initially bare Pt(111), after adsorbing 3.7 H per nm², 0.80 nm² cell
functional: r2SCAN+rVV10
remark: from a provisional projection; r2SCAN+rVV10's magnetism here may be an artefact
avg. ICOHP (Pt–Pt back bonds, intact), before modification, surface Pt binding 1 added H: -1.08 eV
mean ICOHP of the intact Pt–Pt back bonds after modification, for surface Pt bonded to 1 added H: -0.99 eV